1. Y₆VO₁₂ in R-3: GGA-PBEsol near-Fermi-level density of states (DOS, window half-width ≈ 0.4 eV) 0.466 states/eV per atom, spin polarisation near the Fermi level -21.70 %, largest local spin magnetic moment μ_spin 0.147 μB